Calculated properties

- Br₂Cl₃Cs₂F in P3m1, No. 156: SCAN+rVV10 (remark: doubtful: it includes the strain energy of another functional's geometry) mixing energy relative to CsBrF₂ and CsBrCl₂ in the P63/mmc structure 13.77 meV atom⁻¹